formula & space group & functional & result \\
\hline
Mg2CoCl6 & P-31m & HSE06 & computed band gap E_g 4.54 eV \\
InMgZn & P6_3/mmc & r2SCAN & Zn-3d N(E_F) per eV per Zn atom 0.010; In-5s N(E_F) per eV per In atom 0.096; In-5p N(E_F) per eV per In atom 0.45 \\
Ba4BrGaI2 & P2/m & HSE06 & computed band gap E_g 0.00 eV \\
Ti3Zn & Pm-3n & r2SCAN & per-atom electron population of the occupied Ti(3d) states 3.1; normalized first moment of the occupied Ti 3d projected density of states about E_F -1.14 eV; per-atom electron population of the occupied Zn(3d) states 9.9; normalized first moment of the occupied Zn 3d projected density of states about E_F -7.13 eV \\
CsCu3Se4Ti & P2_1/m & r²SCAN+rVV10 & enthalpy of formation -0.87 eV per atom \\
CaCu2Ga2 & I4/mmm & r2SCAN & mean net atomic charge of Ca from Bader analysis 1.42 e; mean net atomic charge of Cu from Bader analysis -0.41 e; mean net atomic charge of Ga from Bader analysis -0.30 e \\
AsLi2Ni3O8 & R-3 & r²SCAN+U & saturation magnetization 0.26 T \\
In3IrLa6 & Pnnm & r2SCAN & per-atom electron population of the occupied La(5d) states 2.1; normalized first moment of the occupied La 5d projected density of states about E_F -1.66 eV; per-atom electron population of the occupied La(4f) states 0.2; normalized first moment of the occupied La 4f projected density of states about E_F -1.31 eV; per-atom electron population of the occupied Ir(5d) states 7.9; normalized first moment of the occupied Ir 5d projected density of states about E_F -2.80 eV \\